DFT results

At the LAK with a full core hole on r2SCAN geometries level, an O atom (neighbours Ga at 1.85 Å (which has 4 O), Zn at 2.06 Å (3 O), In at 2.12 Å (5 O), Zn at 2.16 Å (4 O); 2.47 Å from the defect) at an O vacancy (charge 0; the missing O was bonded to 1 Ga and 2 Zn; nearest metals Ga at 1.4 Å, Zn at 1.5 Å, Zn at 2.1 Å, Zn at 3.1 Å and In at 3.5 Å) in amorphous In-Ga-Zn oxide (In:Ga:Zn = 2:1:3) (remark: such values missed their lab check; a learned potential made the glass) shows a chemical shift of the O K absorption edge onset vs. the same atom with the defect absent of 0.12 eV and an O K-edge absorption centroid shift relative to the same atom without the defect of -0.06 eV.